r²SCAN+U+rVV10 predicts that CrTiF₇ (C222₁) has an energy of formation of -3.33 eV per atom.
r²SCAN+rVV10 gives Zn₃NiS₅ (Pmn2₁) an energy of formation of -0.75 eV per atom.
r²SCAN gives Ta₂ON₂ (Cmc2₁) an energy of formation of -1.83 eV per atom.
r²SCAN gives AuIn₂GaO₅ (C2/m) an energy of formation of -1.57 eV per atom.
r²SCAN predicts that LiLa₂In₃ (P6/mmm) has an energy of formation of -0.59 eV per atom.
r²SCAN predicts that UMnIrSn (F-43m) has an energy of formation of -0.30 eV per atom.
r²SCAN+U+rVV10 gives AuVCl₆ (P2₁/c) an energy of formation of -0.93 eV per atom.
r²SCAN+rVV10 predicts that CoSO3·5H2O (P1) has an energy of formation of -1.11 eV per atom.
r²SCAN+rVV10 predicts that Bi₂SiS₅ (P-1) has an energy of formation of -0.53 eV per atom.
r²SCAN gives Sr₃CoNbN₄ (P2₁/c) an energy of formation of -1.03 eV per atom.
r²SCAN+rVV10 gives CoGa2Se3 (R-3m) an energy of formation of -0.52 eV per atom.
r²SCAN+U+rVV10 predicts that CoMoF₇ (Cmmm) has an energy of formation of -2.37 eV per atom.
r²SCAN+rVV10 gives WSb2Se5 (P1) an energy of formation of -0.37 eV per atom.
r²SCAN predicts that RuB₃ (P2₁/m) has an energy of formation of -0.14 eV per atom.
HSE06 gives K₉SrMo₅ReO₂₄ (P1) an energy of formation of -2.13 eV per atom.
r²SCAN+rVV10 gives ZnGeSiO₅ (P2₁) an energy of formation of -2.23 eV per atom.